At the ωB97X-D3(BJ) level, gaseous SiHMe2⁻ (singlet, anion of: hydridodimethylsilicon) shows a ZPE correction of 2.155 eV.
According to optB88-vdW//rev-vdW-DF2, an adlayer of Cp on Si-terminated Mo5Si3(110) (1.01 nm² cell) (remark: not checked against measurements; at best metastable in rev-vdW-DF2) has an average formation energy per adsorbate at a coverage of 6.0 nm⁻², relative to gas-phase CH4 and H2 of 6.03 eV.
According to RPBE, Cr on Cu's site in θ-CuAl2 (I4/mcm) (remark: not checked against measurements) has a lowest eigenvalue of the elastic dipole tensor (positive for lattice expansion) of 0.6 eV, an intermediate principal elastic dipole component (sign convention: positive = expansive) of 2.4 eV and a maximum eigenvalue of the elastic dipole tensor Pij (positive = expansive) of 2.4 eV.
According to scalar-relativistic ωB97M-V, an isolated pair of neutral Sb and Au atoms (lowest electronic state found, head-on collision, by centre-of-mass energy) (remark: not checked against measurements) has a distance of closest approach r0 at E = 1000 eV of 0.767 Å and a distance of closest approach r0 at E = 3000 eV of 0.564 Å.
According to ωB97M-V without VV10//ωB97X-D3(BJ), gaseous Ti(CF3)(OMe)3 (name: trimethoxo(trifluoromethyl)titanium) has a molecular dipole moment of 4.75 D.
According to r2SCAN+rVV10, the reaction Si-N + NH3 → Si-NH2 + H-N of one molecule with one Si-N bond in silicon-rich hydrogenated amorphous silicon nitride (SiN:H) with 13% H (modelled as Si52N56H16) (at one 1.71 Å bond picked as typical, with the attacked Si bonded to 1 H and 3 N, and the leaving N to 3 Si at angles of 115° and 118° to the bond) (remark: this method missed its lab check on reaction energies; the glass is a bond-switching model; other bonds change too; the attacked bond doesn't fully break; includes a lasting rearrangement of the glass) has a Gibbs free energy of reaction at 25 °C with each gas at 1 bar of 2.14 eV, a Gibbs free energy of reaction at 400 °C with each gas at 1 bar of 2.78 eV and a Gibbs free energy of reaction at 900 °C with each gas at 1 bar of 3.61 eV.
At the DD-r2SCAN level, P on O's site in alpha-quartz SiO2 (P3221) (net spin 1 μB at charge +2 and 2 μB at charge +1, in a metastable form at charge +1) (remark: it has rearranged away from the named sites) shows a double donor level (+2/+1) above Ev of 3.79 eV and a double donor level (+2/+1) below Ec of 6.79 eV.
According to PBEsol, O diffusion along the coincidence interface of Rh(111) with O-terminated α-quartz SiO2(0001) (coincidence-site match of 13:4 surface cells, θ = 13.9°, SiO2 strain -1.5%, -1.5%) (remark: the same calculation in r2SCAN missed its lab check; an idealized interface) has an E_seg relative to the most stable bulk Rh site (negative = bound) of -2.29 eV.
According to r2SCAN, an O atom (bonded to 1 In, 1 Ga and 1 Zn at 1.84 to 2.12 Å) in a-InGaZnO (In:Ga:Zn = 4:1:1) (quenched sample no. 2, free of defects) (remark: such values missed their lab check; a learned potential made the glass) has a ¹⁷O NMR quadrupolar coupling parameter C_Q of 5.53 MHz and an EFG asymmetry parameter η of 0.14.
According to transition-state theory on optB88-vdW//r2SCAN+rVV10 (no better than guessing on published processes), the initial uptake of RuO4 after the inhibitor pyrrole (100 Pa; a full layer wherever it stays) on bare Cu(111) vs. methylated a-SiO2 as a SiOCH model (2.8 nm⁻² Si-CH3, 1.4 nm⁻² OH) (gas-phase precursor at a pressure of 10 Pa) (remark: r2SCAN+rVV10 missed its lab check on sticking probabilities; first steps on ideal surfaces, not a film's selectivity; one patch of a glass that a learned potential made; the slab may have a lower form; this approach missed its lab check on selectivity; uptake on Cu(111) is rough; uptake on SiOCH may be too low) has a decadic logarithm of the uptake rate ratio r(Cu(111))/r(SiOCH) at 150 °C of 12.0, a decadic logarithm of the uptake rate ratio r(Cu(111))/r(SiOCH) at 250 °C of 10.5 and a decadic logarithm of the uptake rate ratio r(Cu(111))/r(SiOCH) at 350 °C of 9.5.
According to PBEsol, a 2-atom Rh cluster on bare ZrN(100) (unreacted with the surface) (remark: the same calculation in r2SCAN+rVV10 missed its lab check) has an energy of the heaped or upright form less the flat-lying form of 2.49 eV.
According to CCSD(T)//ωB97X-D3(BJ), the gas-phase dissociative ionization e⁻ + isoprene → CH3CCH2⁺ + C2H3 + 2 e⁻ (parent molecule: 2-methyl-1,3-butadiene) has a thermodynamic threshold energy at 0 K of 12.37 eV.
At the optB88-vdW//rev-vdW-DF2 level, the reaction MoH(Cp)* → MoH* + (Cp)* on Si-terminated hexagonal MoSi2(10-11) (remark: the same calculation in rev-vdW-DF2 missed its lab check; the saddle has no imaginary mode on a rigid slab) shows an Ea from the adsorbed reactant of 2.52 eV.
According to r2SCAN+rVV10, one sodium atom on a free-standing graphene sheet with a four-atom vacancy (a carbon atom and its three bonded neighbours removed) (at its adsorption site) has a QTAIM charge of Na of 0.91 e, a Hirshfeld spin population of Na, N↑ − N↓ of 0.00 Bohr magnetons, a total magnetic moment of 0 Bohr magnetons and a closest Na–C distance of 2.67 Å.
According to LAK on r2SCAN geometries, an O atom (bonded to 2 In and 2 Zn; 2.65 Å from the defect) at interstitial H (charge -1; as H on metal; nearest metals Zn at 1.6 Å, Zn at 1.9 Å, In at 2.9 Å, Zn at 3.0 Å and Zn at 3.0 Å) in amorphous In-Zn mixed oxide with a molar In-to-Zn ratio of 1:3 (remark: such values missed their lab check; a learned potential made the glass; usually not the lowest form at this charge) has a ¹⁷O NMR quadrupolar coupling parameter C_Q of 2.72 MHz.
According to scalar-relativistic ωB97M-V, an isolated neutral Mg–Re atom pair (lowest state identified, atoms colliding head-on, vs. initial relative kinetic energy) (remark: not checked against measurements; lacks spin-orbit coupling, which matters here) has a distance of closest approach r0 at E = 1 eV of 2.347 Å, a distance of closest approach r0 at E = 3 eV of 2.010 Å, a distance of closest approach r0 at E = 10 eV of 1.621 Å, a distance of closest approach r0 at E = 30 eV of 1.315 Å and a distance of closest approach r0 at E = 100 eV of 1.022 Å.
At the PBEsol on rescaled r2SCAN geometries level, a free-standing 0.48 nm diameter [110] nanowire of Ag (Fm-3m) (3 atoms per repeat, 300 K, current along the wire) (remark: not checked against measurements) shows a ballistic conductance Gb of 3.00 G₀, a ballistic conductance per unit area of 1.33 ×10¹⁵ S/m², a ballistic conductance per area normalized to the bulk value of 1.44 and a conductivity relative to bulk at the same constant relaxation time of 1.13.
According to ωB97M-V/C-PCM//B3LYP-D4, silicon–hydrogen bond cleavage by the HF2⁻ ion in water for silicon modeled as a SiH2(SiH3)-H cluster (plus 3 explicit H2O, etchant conc. 1 M, proceeding associatively) (remark: this method missed its lab check) has a ΔG(separated reactants → reactant complex) at 25 °C of 34.6 kJ/mol, a Gibbs activation energy ΔG‡ of TS1 measured from the separate reactants (2 H transfers with formation of the Si-F bond, 25 °C) of 70.6 kJ/mol, a free energy ΔG of the reaction intermediate referenced to infinitely separated reactants (adduct, 25 °C) of 63.2 kJ/mol, a Gibbs free energy of TS2 (Si–H bond cleavage with H transfer) relative to the separated reactants at 25 °C of 75.9 kJ/mol and a relative free energy of the product complex (PC) at 25 °C, with the sum of the isolated reactants set to zero of -56.3 kJ/mol.
At the PBEsol level, polar orthorhombic (Pca21) ZrO2 ((001) film at +2% biaxial strain, single domain, axis 1 the long one and 3 along the polarization as counted from fluorite) (remark: not checked against measurements) shows an elastic constant C11 of 256 GPa, an elastic constant C22 of 351 GPa, an elastic constant C33 of 332 GPa, an elastic constant C23 of 107 GPa, an elastic constant C13 of 74 GPa and an elastic constant C12 of 80 GPa.
At the HSE06 (relaxed in HSE06) level, the N dopant at the O site of amorphous Ga-Zn-O with cation ratio Ga:Zn = 1:5 (original O-site coordination: 1 Ga + 3 Zn at 1.87, 2.02, 2.03 and 2.12 Å, respectively) (remark: a learned potential made the glass; not checked against measurements, and a related check on crystals missed; one site in one model) shows a donor level (+1/0) below Ec of 1.34 eV, an acceptor level (0/-1) below Ec of 1.06 eV, a transition level (+1/-1) above Ev of 1.34 eV, a donor level (+1/0) above Ev of 1.20 eV and an acceptor level (0/-1) above Ev of 1.48 eV.
At the RPBE ΔSCF on r2SCAN+rVV10 geometries level, a C atom (bonded to 2 H and 2 C; one of 2 alike) of intact adsorbed trimethyl(pyrrolidino)silane on pristine TiN (100) facet (at a coverage of 0.86/nm²) (remark: its lab check passed, but had no case like this; the hole is probably overscreened in this small cell) shows a C 1s BE (vs. EF, one-point calibration to experiment) of 286.41 eV.
At the scalar-relativistic MP2 level, an isolated neutral H–Ca atom pair (lowest electronic state found, relative to the separated-atom limit) (remark: not checked against measurements; less sure, as one determinant describes the pair poorly) shows a two-body interaction energy at 0.8 Å separation of 18.14 eV.
According to r2SCAN-D4//ωB97X-D3(BJ), the gas-phase ion-pair formation e⁻ + InH3(OH2) → InH2(OH2)⁺ + H⁻ + e⁻ (remark: not checked against measurements) has a thermodynamic threshold energy at 0 K of 8.20 eV.
According to r2SCAN (VASP), S_Ge at the (0001) I3 (T2) stacking fault in germanium (Ge) (P6_3/mmc) (charge state 0) (remark: not checked against measurements; a lower structure may be missing) has a segregation energy at the site closest to the fault plane (negative = bound) of 0.015 eV and a Δγ per 1% of sites (dilute random solution estimate) of 3.2 mJ/m².